{"formula": "(110) surface of NiF2", "case": "reaction Ni* + 2 F* + 2 pyridine(g) → Ni vacancy + NiF2(py)2(g) (py = pyridine) at a top Ni atom (originally bonded to 5 F), 1.20 nm² slab cell", "xc": "r²SCAN+rVV10", "remark": "not checked against measurements; a structure isn't fully relaxed; another spin state is close in energy", "overall reaction energy per removed atom [eV]": 2.70}
{"formula": "Si", "sg": "Fd-3m", "case": "Ta on Si's site at the perfect 60° dislocation, Burgers vector 1/2⟨110⟩, line along ⟨110⟩, glide plane (111), core structure: glide set, with a 5/7 ring and its core atoms paired along the line, one defect per 15.4 Å of line", "xc": "r2SCAN", "remark": "this method missed its lab check", "binding energy to the dislocation in charge state +1 (positive = attractive) [eV]": 2.00, "binding energy to the dislocation in charge state 0 (positive = attractive) [eV]": 1.75}
{"formula": "WC", "sg": "P-6m2", "case": "WC-type structure, in compression along [2-1-10], other stresses relaxed", "xc": "r2SCAN", "ρv² of the softest acoustic phonon as q → 0 (compressive strain ε = 20%) [GPa]": 52.8}
{"formula": "reaction Ru(dmbd)* → Ru(CH3C(CH)C(CH2)CH3)* + H* on Al/Ru-terminated RuAl(110)", "case": "dmbd: 2,3-dimethylbutadiene", "xc": "optB88-vdW//rev-vdW-DF2", "remark": "the same calculation in rev-vdW-DF2 missed its lab check; the barrier may be too low, as DFT didn't follow the whole path", "energy barrier for the surface reaction from the adsorbed initial state [eV]": 0.86}
{"formula": "hydroxylated α-cristobalite SiO2(101) (single silanols, 4.9 OH/nm²)", "case": "reaction O-Pd(acac)* + N2H4 → O-Pd(NHNH2)* + Hacac (co-reactant's ligand exchange; following O-H* + Pd(acac)2 → O-Pd(acac)* + Hacac; the grafted Pd is bonded to one O and one OH of the surface), A_cell = 1.63 nm²", "xc": "rev-vdW-DF2//r²SCAN+rVV10", "remark": "r2SCAN+rVV10 missed its lab check on barriers; a barrierless path may exist", "E(TS) − E(adsorbed reactants) [eV]": 1.52, "saddle-point energy relative to the reactant asymptote [eV]": -0.26, "reverse activation energy relative to the adsorbed products [eV]": -0.01}
{"formula": "lone Mo adatom on stepped Co(0001) at the B step (triangular microfacet)", "xc": "transition-state theory on r²SCAN+rVV10 with RPBE's prefactor", "remark": "this method missed its lab check on barriers", "Γ_hop per path for step descent at 25 °C [s⁻¹]": 2600, "Γ_hop per path for step descent at 100 °C [s⁻¹]": 190000, "Γ_hop per path for step descent at 250 °C [s⁻¹]": 2.4e+07, "Γ_hop per path for step descent at 400 °C [s⁻¹]": 3.6e+08}
{"formula": "aqueous cleavage of the Si-O bond of Si(CH3)2-O in the ring Si(CH3)2O(SiH2O) (a cluster model of a low-k organosilicate) by F⁻", "case": "associative pathway, 3 additional explicit waters, etchant concentration 1 mol/L", "xc": "DLPNO-CCSD(T)/CBS//B3LYP-D4 plus ωB97M-V/SMD solvation", "remark": "this method missed its lab check", "Gibbs free energy of activation ΔG‡ at 25 °C for the greatest climb from the reactants or any previously reached minimum [kJ mol⁻¹]": 39.2, "log10 of the pseudo-first-order Eyring rate constant per bond in s⁻¹ at 25 °C and 1 mol/L etchant": 5.9}
{"formula": "zinc telluride (ZnTe)", "case": "pair made of a missing Zn atom and P incorporated on the Te sublattice (VZn–PTe), lowest-energy structure taken separately for each charge", "xc": "HSE06", "remark": "the pair may not be bound; not checked against measurements", "relaxation volume (charge state -2, electron reservoir at the VBM) [Å3]": -25.1, "relaxation volume at charge -2, Fermi level at the bottom of the conduction band [Å3]": -60.1, "dΔE_f/dε for (001) in-plane biaxial strain (positive in tension), q = -2, ε_F = 0 at the VBM [meV/%]": 69, "dE_f/dε (uniaxial stress ∥ [110], tensile ε > 0, q = -2, E_F = E_VBM) [meV/%]": 34}
{"formula": "InGaZnO4 in the amorphous state", "case": "In atom (bonded to 6 O; 2.48 Å from the defect) at interstitial H (charge +1; as a hydroxyl; nearest metals In at 2.5 Å, Zn at 2.5 Å, Zn at 2.5 Å, Ga at 2.8 Å and Zn at 3.1 Å)", "xc": "r2SCAN", "remark": "such values missed their lab check, which had only other elements; a learned potential made the glass", "indium-115 quadrupolar coupling C_Q [MHz]": 257, "asymmetry parameter of the nuclear quadrupole interaction": 0.66}
{"formula": "silicon-rich amorphous SiN:H network in which H makes up 13% of the atoms (Si52N56H16 cell)", "case": "reaction Si-Si + H2 → Si-H + H-Si of one molecule with one Si-Si bond, for cleavage of one typical 2.43 Å bond between the Si under attack (bound to 1 H, 2 N, 1 Si) and the departing Si (bound to 3 N, 1 Si, at 91°, 98° and 145° to that bond)", "xc": "r²SCAN+rVV10", "remark": "this method missed its lab check on reaction energies; the glass is a bond-switching model", "net reaction energy E_rxn (reference: molecule in vacuum and empty glass matrix, negative values favorable) [eV]": 0.03}
{"formula": "anatase TiO2", "sg": "I41/amd", "case": "Y incorporated on the Ti sublattice (YTi), total magnetic moment 2 μB for q = +1 and 1 μB for q = 0", "xc": "HSE06", "remark": "the same atoms are lower as another defect; the host itself traps this carrier about as well", "E(0/1+) - E_VBM [eV]": 0.89, "E_CBM - E(0/1+) [eV]": 2.79}
{"formula": "W(110) (clean surface)", "case": "surface W atom (bonded to 10 W, and to C and O of the adsorbate; level with the adsorbate-free surface's top heavy atom; one of 2 alike) beside the adsorbed product of the step Co(C5H5)(CO)* → Co(C5H5)* + CO* (earlier: CoCp(CO)2 dissociates at its bond to CO), adsorption density 0.88 nm⁻²", "xc": "r²SCAN ΔSCF on r²SCAN+rVV10 geometries", "remark": "its lab check passed, but had no case like this; the product may have lower forms", "E_B(W 4f7/2) (E_F = 0, calibrated to one experimental line) [eV]": 31.26, "XPS chemical shift of W 4f7/2 from the substrate component [eV]": -0.13, "ΔBE_initial(W 4f7/2) vs. substrate peak [eV]": 0.02, "ΔBE_final(W 4f7/2) vs. substrate peak [eV]": -0.15}
{"formula": "dissociation of adsorbed Ni(CO)2 into adsorbed Ni(CO) and CO on the Al-terminated Ni2Al3(10-11) surface", "xc": "harmonic transition-state theory on optB88-vdW//rev-vdW-DF2", "remark": "the same calculation in rev-vdW-DF2 missed its lab check on barriers", "200 °C forward rate constant, log10(k/s⁻¹)": 4.4, "300 °C forward rate constant, log10(k/s⁻¹)": 5.9, "400 °C forward rate constant, log10(k/s⁻¹)": 6.9, "log10(k_rev/s⁻¹) at 300 °C, per site at unit coverages": 8.4}
{"formula": "P-4m2 Si3Ge with 7.5×10²⁰ Mn atoms/cm³ occupying 2.08% of the Si positions", "case": "ordered alloy, neutral dopants (periodic supercell), site neighbored by 2 Si and 2 Ge, pristine r2SCAN lattice, site symmetry mm2, spin-orbit coupling excluded", "xc": "HSE06 on r²SCAN geometries", "remark": "not checked against measurements; another form is close in energy, and other methods may prefer it; a negative gap means that bands overlap; its carriers are neither clearly free nor bound", "calculated energy gap between the highest occupied and lowest unoccupied bands of the doped cell on the k-point mesh [eV]": -0.153}
{"formula": "tetragonal (P42/nmc) Hf0.5Zr0.5O2 with Zn on 6.25% of the cation sites and W on 6.25% of the cation sites", "case": "stress-free, one quasi-random Hf14Zr14Zn2W2O64 cell", "xc": "PBEsol", "remark": "not checked against measurements; the tetragonal cell has distorted in this method", "min(a_pc, b_pc, c_pc) [angstrom]": 5.055, "intermediate axis length of the pseudocubic unit cell [angstrom]": 5.075, "longest cell edge in the pseudocubic setting [angstrom]": 5.241}
{"formula": "In2O3 in the amorphous state", "case": "In atom (neighbours O at 2.08, 2.14, 2.26, 2.29 and 2.32 Å; H at 1.85 Å; nearest metal In at 3.04 Å; 1.85 Å from the defect) at an O vacancy holding one H (charge -1; as H on metal; the missing O was bonded to 4 In; nearest metals In at 1.9 Å, In at 2.2 Å, In at 2.4 Å, In at 2.4 Å and In at 3.4 Å)", "xc": "LAK on r²SCAN geometries", "remark": "such values missed their lab check, which had only other elements; a learned potential made the glass; it may ionize in a larger cell; metals trap two of the electrons, and in HSE06 such forms are almost never as stable as charge +1; includes a lasting rearrangement of the glass", "indium-115 quadrupolar coupling C_Q [MHz]": -276, "asymmetry parameter of the nuclear quadrupole interaction": 0.57}
{"formula": "monolayer ZrS2 on a polar monolayer of α-In2Se3-type In2Te3", "case": "2×2 on √3×√3 cells, rotated by 30°, the polar layer strained to fit, the polar layer's dipole towards ZrS2, which lies on its fourfold side", "xc": "rev-vdW-DF2", "remark": "not checked against measurements; rough, as the gap is nearly or fully closed", "electrostatic potential jump across the slab, top minus bottom vacuum [V]": -0.036}
{"formula": "a-In–Ga–Zn–O with cation ratio In:Ga:Zn = 2:1:3", "case": "In atom (bonded to 5 O; 2.96 Å from the defect) at an O vacancy with one H 3.7 Å away (charge +1; as H on metal; the missing O was bonded to 3 In and 2 Zn; the metals nearest to the vacant site are Zn at 2.2 Å, In at 2.2 Å, In at 2.3 Å, In at 2.5 Å and Zn at 2.5 Å)", "xc": "LAK on r²SCAN geometries", "remark": "such values missed their lab check, which had only other elements; a learned potential made the glass", "indium-115 quadrupolar coupling C_Q [MHz]": 146}
{"formula": "3C-SiC", "sg": "F-43m", "case": "Ga incorporated on the C sublattice (GaC), defect charge +1, spin moment 2 μ_B, concentration 1·10²⁰ cm⁻³, neglecting scattering by free electrons and holes", "xc": "r²SCAN + T-matrix and Boltzmann transport", "remark": "this method missed its lab check on dopants that give free carriers; leaves out scattering by the defect's spin or reorientation; rough, as its electronic state depends on the k-points", "mean phonon-defect scattering rate at 2 THz (mass perturbation only) [ns⁻¹]": 0.32, "mean phonon-defect scattering rate at 3 THz (mass perturbation only) [ns⁻¹]": 2.1, "mean phonon-defect scattering rate at 4 THz (mass perturbation only) [ns⁻¹]": 9.7, "mean phonon-defect scattering rate at 6 THz (mass perturbation only) [ns⁻¹]": 160, "mean phonon-defect scattering rate at 8 THz (mass perturbation only) [ns⁻¹]": 120, "mean phonon-defect scattering rate at 12 THz (mass perturbation only) [ns⁻¹]": 57}
{"formula": "amorphous oxide of In and Zn in the atomic ratio 1:5", "case": "O atom (bonded to 2 In and 1 Zn at 1.96 to 2.14 Å), sample 3, generated by quenching, no defect introduced", "xc": "LAK on r²SCAN geometries", "remark": "such values missed their lab check; a learned potential made the glass", "C_Q (e²qQ/h) of ¹⁷O [MHz]": 5.00}
{"formula": "GaSb (F-43m) with Cd on 6.25% of the Ga sites (1.1×10²¹ cm⁻³)", "case": "periodic array of neutral dopants, at the undoped r2SCAN+rVV10 lattice, no spin-orbit coupling", "xc": "r2SCAN", "remark": "not checked against measurements", "hole–dopant coupling strength (RMS matrix element × cell volume, Δk = 0.73 Å⁻¹, 0.32 eV from the VBM) [eV Å³]": 100}
{"formula": "Sb2Te3", "case": "Te primary knock-on atom (PKA), Bi2Te3-type, 6 Sb nearest neighbours, 140 atoms, 0 K, lattice fixed at r2SCAN+rVV10, PKA launched about 3° off [0001], 48° away from a bonded neighbour, passing 2.4 Å from the Sb atom lying 2.1 Å ahead, one run with an 10.9 eV PKA", "xc": "RPBE on r²SCAN geometries", "remark": "not checked against measurements", "total formation energy of the relaxed residual defects [eV]": 3.55}
{"formula": "adsorbate-free monoclinic HfO2(-111)", "case": "band of the Si-N stretch of N bonded to two C, Hf and Si (mixed with the symmetric Si-C stretch of CH3 bonded to Si; symmetric N-C stretch of CH3 bonded to N; one mode per cell) at the reacting site after the step SiMe2(NMe2)2 → SiMe2(NMe2)* + NMe2*, 1.3 nm² per periodic cell", "xc": "PBEsol", "remark": "not checked against measurements; the product may have lower forms", "I_IR per cell (E ⊥ surface) [km/mol]": 1.5}
{"formula": "(0001)-oriented AlN with three-quarters of a monolayer of fluorine atoms, referenced to the topmost aluminum layer", "case": "surface Al atom (bonded to 3 N and F; 1.8 Å below the adsorbate-free surface's top heavy atom) beside intact adsorbed CO, adsorption density 1.00 nm⁻²", "xc": "r²SCAN on r²SCAN+rVV10 geometries", "remark": "the slab has an unscreened polarization field; a bond of the surface opens", "ground-state QTAIM charge of Al [e]": 2.42, "atoms-in-molecules (AIM) charge on Al with the core vacancy present and its charge counted [e]": 2.66}
{"formula": "CH3CH2I* → CH3CHI* + H* on EtCp-precovered Ir(111) (1.9 EtCp/nm²)", "case": "slab cell with a surface area of 1.61 nm²", "xc": "harmonic transition-state theory on rev-vdW-DF2", "remark": "this method missed its lab check on clean surfaces' barriers; may be too fast, as any rise to the separated fragments isn't counted; a reactant or product has no intact minimum", "200 °C forward rate constant, log10(k/s⁻¹)": 2.6, "300 °C forward rate constant, log10(k/s⁻¹)": 4.3, "400 °C forward rate constant, log10(k/s⁻¹)": 5.5}
{"formula": "amorphous In-Ga-Zn oxide (In:Ga:Zn = 3:1:1)", "case": "O atom (neighbours In at 2.06 Å (which has 5 O), In at 2.12 Å (6 O), In at 2.17 Å (7 O)), defect-free, quenched sample 7, 1 eV broadening, energy scale calibrated to ZnO's measured peak", "xc": "r²SCAN with half a core hole", "remark": "not checked against measurements; a learned potential made the glass", "peak absorption cross section at the oxygen K edge (1st peak out of 2) [Mb]": 1.34, "O K-edge absorption cross section at the 2nd of 2 peaks [Mb]": 0.80}
{"formula": "activated complex for nitrogen diffusion into the (110) face of NiAl terminated by aluminum and nickel", "case": "N overlayer of 5.7 nm⁻² (4/cell), least-bound adatom between its lowest-energy sites at depth ≤ 2.15 Å and at 2.15–4.3 Å, the rest remaining on the surface", "xc": "rev-vdW-DF2", "N height above the topmost atoms of the clean surface [angstrom]": -1.93, "minimum N–Ni interatomic distance [angstrom]": 1.88, "minimum N–Al interatomic distance [angstrom]": 1.93, "nearest-neighbor N–N distance between this atom and the rest of the layer [angstrom]": 2.93, "net Bader charge of N [e]": -2.04}
{"formula": "the reaction HI* → H* + I* on Mo(110) precovered with 2.7 CH2CHCH2 per nm²", "case": "1.12 nm² cell", "xc": "r²SCAN+rVV10//rev-vdW-DF2", "remark": "not checked against measurements", "reaction energy with each species adsorbed separately [eV]": -2.67}
{"formula": "*Ni(CH2CHCH2) + *O → *Ni(CH2CHCH) + *OH on Ni(111)", "xc": "rev-vdW-DF2", "transition-state C–H bond length for the bond being broken [angstrom]": 1.44, "forming H-O bond distance at the TS [angstrom]": 1.26, "TS imaginary mode frequency with a frozen slab (absolute value) [cm-1]": 1567, "net QTAIM charge on the adsorbate in the transition state [e]": -0.89, "zero-point energy contribution to the forward activation barrier [eV]": -0.21}
{"formula": "Y2O3 in the amorphous state", "case": "reaction Y-O + HCl → Y-Cl + H-O of one molecule with one Y-O bond, mean of representative bonds, n = 3", "xc": "rev-vdW-DF2 on r²SCAN+rVV10 geometries", "remark": "the same calculation in r2SCAN+rVV10 missed its lab check on reaction energies; a learned potential made the glass; the search is unsure in glasses with a metal; at some sites the attacked bond doesn't fully break; at some sites it includes a lasting rearrangement of the glass", "net reaction energy E_rxn (reference: molecule in vacuum and empty glass matrix, negative values favorable) [eV]": -0.27}
{"formula": "bare wurtzite ZnO(10-10)", "case": "ordered monolayer of C6H6O (R-OH → RO* + H*, R = phenyl, H* on a surface anion), coverage 2.98 molecules nm⁻², 1 per surface cell", "xc": "rev-vdW-DF2", "remark": "this kind of calculation missed its lab check; such tilts were far too large", "tilt angle of the tails relative to the surface normal [degrees]": 66}
{"formula": "amorphous oxide of Ga and Zn in the atomic ratio 5:1", "case": "O atom (bonded to 3 Ga at 1.87 to 1.90 Å), sample 4, generated by quenching, no defect introduced", "xc": "LAK on r²SCAN geometries", "remark": "such values missed their lab check; a learned potential made the glass", "C_Q (e²qQ/h) of ¹⁷O [MHz]": 5.90}